Crystal & Symmetry & Case & Theory & Remark & Result \\
\hline
In$_{4}$AsP$_{3}$S$_{4}$ & Cm & - & r2SCAN & - & density of electronic states g(E) within roughly 0.4 eV on either side of the Fermi level 0.115 states/eV per atom; mixing energy relative to InAsS and InPS in the P21/m structure -3.330 meV per atom \\
Ag$_{3}$Ga$_{2}$Al$_{6}$ & R$\bar{3}$m & - & MS-PBEl & doubtful & density of electronic states g(E) within roughly 0.4 eV on either side of the Fermi level 0.335 states/eV per atom \\
LaTa$_{2}$Ir$_{2}$ & I4/mmm & $\mathrm{Au_{Ir}}$, 1 in 10 & r2SCAN+rVV10+SOC & - & density of electronic states g(E) within roughly 0.4 eV on either side of the Fermi level 0.613 states/eV per atom \\
YbAuIn$_{2}$ & Cmcm & - & PBEsol & doubtful: two programs disagree under PBEsol & density of electronic states g(E) within roughly 0.4 eV on either side of the Fermi level 3.394 states/eV per atom \\
L12 Fe$_{3}$Pt & - & $\mathrm{W_{Pt}}$, 1 in 8 & LDA & - & density of electronic states g(E) within roughly 0.4 eV on either side of the Fermi level 1.583 states/eV per atom; spin polarisation near the Fermi level 6.55 %; total magnetization of the cell 48.32 μB; maximum local spin moment 2.075 μB \\
TiMoSe$_{2}$Te$_{2}$ & P3m1 & - & rev-vdW-DF2 & - & density of electronic states g(E) within roughly 0.4 eV on either side of the Fermi level 0.441 states/eV per atom \\
Ta$_{3}$Mo$_{3}$C$_{4}$ & P4mm & $\mathrm{Vac_{Ta}}^{×}$ (site 1 of 3), 40-atom cell & r2SCAN & - & density of electronic states g(E) within roughly 0.4 eV on either side of the Fermi level 0.438 states/eV per atom \\
dititanium carbide (Ti$_{2}$C) & P$\bar{3}$m1 & $\mathrm{Ti_{i}}^{×}$, 27-atom cell & r2SCAN & - & density of electronic states g(E) within roughly 0.4 eV on either side of the Fermi level 0.822 states/eV per atom \\
Heusler Co$_{2}$MnGa & - & $\mathrm{Mg_{Mn}}$, 1 in 8 & r2SCAN & - & density of electronic states g(E) within roughly 0.4 eV on either side of the Fermi level 0.840 states/eV per atom; spin polarisation near the Fermi level 0.26 %; total magnetization of the cell 32.07 μB; maximum local spin moment 3.076 μB \\
Sc$_{3}$Rh$_{4}$Zn & R$\bar{3}$m & - & TASK & doubtful: the k-mesh, or the interpolation on it, may be too coarse & density of electronic states g(E) within roughly 0.4 eV on either side of the Fermi level 0.279 states/eV per atom \\
Sr$_{2}$Ir$_{3}$Rh & R$\bar{3}$m & $\mathrm{Vac_{Sr}}^{×}$, 24-atom cell & PBEsol & - & density of electronic states g(E) within roughly 0.4 eV on either side of the Fermi level 1.116 states/eV per atom \\
Y2PdGa & P21/m & Au substituting for Pd, 1 in 8 & v2-sregTM & - & density of electronic states g(E) within roughly 0.4 eV on either side of the Fermi level 0.701 states/eV per atom \\
Ti3CN2 & P21/m & Ge substituting for C, 1 in 4 & PBEsol & - & density of electronic states g(E) within roughly 0.4 eV on either side of the Fermi level 0.382 states/eV per atom \\
Hf$_{5}$C$_{4}$N & C2/m & - & LDA & - & density of electronic states g(E) within roughly 0.4 eV on either side of the Fermi level 0.162 states/eV per atom \\
Ir$_{2}$BiO$_{6}$ & P$\bar{3}$1m & - & HISS & not the ground state; doubtful: this method may have relaxed the cell to another structure than the given one & density of electronic states g(E) within roughly 0.4 eV on either side of the Fermi level 0.128 states/eV per atom; spin polarisation near the Fermi level -51.16 % \\
V$_{3}$P & I$\bar{4}$ & $\mathrm{H_{i}}^{×}$, 32-atom cell & HSE06 & - & density of electronic states g(E) within roughly 0.4 eV on either side of the Fermi level 0.480 states/eV per atom \\